Calculated properties

Task: estimate the r²SCAN result for P<sub>2</sub>Rh<sub>8</sub>Y (C2/m).
Answer: interband ε<sub>2</sub> at 3 eV 14 and interband ε<sub>2</sub> at 5 eV 6.3

Q: What does r2SCAN+U shifted to the HSE06 gap give for Ca<sub>9</sub>Co<sub>4</sub>O<sub>24</sub>Y<sub>3</sub> (P1)?
A: The n(589 nm) at 29° from c is 2.93, the refractive index at 589 nm for light polarized at 21° to b is 2.88 and the refractive index n at 35° from [100] (λ = 589 nm) is 2.91.